Computed values

r2SCAN meta-GGA predicts that PdSc6S4 (space group Cmcm) has a shear modulus of 54.6 GPa, a Young's modulus of 138 GPa, a Poisson ratio of 0.27, a density of 4.06 g/cm³, a hydrostatic bulk modulus of 99.1 GPa and a universal anisotropy index of 0.26.
r2SCAN meta-GGA gives FeH$_{3}$Hf (space group No. 63) a sizes of spin moments (with spin-orbit coupling, Fe) of 0.96 μB.
r2SCAN meta-GGA predicts that Mg14CuSb (space group P-6m2) has a states at the Fermi level of 0.39 per eV per atom.
r2SCAN meta-GGA gives AgAuGaZn (space group No. 216) an absorption of a small sphere in water (400 to 700 nm) of 11 μm²/μm³ and an absorption of a small sphere in water (700 to 1350 nm) of 3.1 μm²/μm³.
r2SCAN meta-GGA gives AgGa$_{2}$Rh$_{2}$ (space group No. 127) a resistivity times mean free path along worst axis of 15.6 ×10⁻¹⁶ Ω m².
r2SCAN meta-GGA predicts that La3SnO6 (space group R-3) has a r2SCAN gap without the coupling of 2.57 eV.
r2SCAN meta-GGA predicts that AsBa$_{2}$Pt$_{6}$Si (space group No. 166) has a resistivity times mean free path along worst axis of 51.3 ×10⁻¹⁶ Ω m².
r2SCAN meta-GGA gives Cs3Ga2F9 (space group P63/mmc) a mean electron mass of 0.54 electron masses.